## A15 V3Ge (space group Pm-3n), Rh substituting for V, 1 in 24
DFT-r2SCAN results
lattice constant a: 4.732 Å
mean distance from the doped site to its 14 nearest neighbours: 2.770 Å
change in volume per atom: -0.233 %

## WMnCu6Se8 (space group P-4m2)
DFT-r2SCAN results
lattice constant a: 7.895 Å
lattice constant c: 5.596 Å

## CdPb2SeTe2 (space group C2/m)
DFT-HSE06 results
lattice constant a: 14.77 Å
lattice constant b: 4.425 Å
lattice constant c: 12.63 Å
density: 7.652 g/cm³
mean distance to the nearest neighbour: 2.971 Å
β of the conventional cell: 115.2 °

## Sn4In3AgBa2 (space group C222), Al atom occupying a Sn lattice site (site 1 of 3), 1/12 substitution
DFT-PBEsol results
lattice constant a: 7.134 Å
lattice constant b: 7.114 Å
lattice constant c: 11.39 Å
mean distance from the doped site to its 4 nearest neighbours: 2.794 Å
change in volume per atom: -1.432 %

## BiSc8Sb5 (space group I-4)
DFT-r2SCAN results
lattice constant a: 8.745 Å
lattice constant c: 8.701 Å

## Al4MgO7 (space group C2/c)
DFT-HSE06 results
lattice constant a: 12.35 Å
lattice constant b: 8.659 Å
lattice constant c: 5.265 Å

## InTa4C2P (space group P-6m2), Nb atom occupying a Ta lattice site (site 1 of 2), 1/16 substitution
DFT-r2SCAN results
lattice constant a: 3.236 Å
lattice constant c: 12.89 Å
mean distance from the doped site to its 3 nearest neighbours: 2.256 Å
change in volume per atom: 0.071 %

## Ti6C5F (space group C2/m)
DFT-r2SCAN results
lattice constant a: 5.362 Å
lattice constant b: 9.260 Å
lattice constant c: 5.344 Å